First-principles data

- hydroxylated (101) face of α-cristobalite SiO2 with 4.9 OH nm⁻² present as single silanols, band of the bend of OH bonded to Si (mixed with the Si-O stretch of OH bonded to Si; motion of the slab's own bonds; one mode per cell) at the reacting site before the step O-H* + Si(nPr)Cl3 → O-Si(nPr)Cl2* + HCl, slab model with a cell area of 1.6 nm²: r²SCAN+rVV10 share of the assigned vibration in the band 61 %